With DFT (HSE06), we obtain for rutile-type CoF₂ (start: HSE06) an energy gap E_g of the HSE06 starting point for one-shot GW of 5.02 eV.
Calculations on Sc₅Ge₃ (P6₃/mcm) with PBE yield an atomic volume of 20 A^3/atom.